ErOsSi (P4/nmm, No. 129); r²SCAN; formation energy per atom -0.74 eV atom⁻¹
RbLiO (P4/nmm, No. 129); r2SCAN+rVV10; formation energy per atom -1.55 eV atom⁻¹
TiW2B4 (Pmma, No. 51); r²SCAN; formation energy per atom -0.69 eV atom⁻¹
Ac3SbSe3 (R3c, No. 161); r2SCAN+rVV10; formation energy per atom -2.13 eV atom⁻¹
MgZnCr2O8 (C2/m, No. 12); r²SCAN; formation energy per atom -2.03 eV atom⁻¹
CsNdHf2O6 (P4/mmm); r²SCAN; formation energy per atom -3.37 eV atom⁻¹
SmSF (P4/nmm, No. 129); r²SCAN; formation energy per atom -3.38 eV atom⁻¹
Ac2Ir5B4 (Fmmm, No. 69); GGA-PBE; formation energy per atom -0.63 eV atom⁻¹
V5Si3 (P63/mcm); r²SCAN; formation energy per atom -0.58 eV atom⁻¹ [lab value: V5Si3 (I4/mcm): formation enthalpy -0.512 eV/atom]
rubidium germanium iodide (RbGeI3) (P2_12_12_1, No. 19); r2SCAN+rVV10; formation energy per atom -0.89 eV atom⁻¹
BaTh3Cu2Ge4 (R-3m, No. 166); r²SCAN; formation energy per atom -0.73 eV atom⁻¹
Zr2CuGe4 (Cmcm, No. 63); r²SCAN; formation energy per atom -0.56 eV atom⁻¹